| compound | symmetry | case | theory | remark | formation energy [eV] |
|---|---|---|---|---|---|
| boron subarsenide (B<sub>6</sub>As) | - | neutral As vacancy defect, 56-atom cell, As-rich growth conditions | revPBE | doubtful: it includes the strain energy of another functional's geometry | 5.3 |
| SnGeSe<sub>2</sub> | Pmc2<sub>1</sub> | neutral Ge-on-Sn antisite defect, pure-element reservoirs, 32-atom supercell | DFT-r2SCAN | doubtful: it includes the strain energy of another functional's geometry | 0.6 |
| Cr | Im-3m | neutral H interstitial, 32-atom cell, from the pure elements | optB86b-vdW | doubtful: it includes the strain energy of another functional's geometry | 0.7 |
| WSeTe | Pm | neutral W vacancy defect (next to 5 Se and 1 Te), pure-element reservoirs, 24-atom supercell | DFT (LDA) | doubtful: it includes the strain energy of another functional's geometry | 3.7 |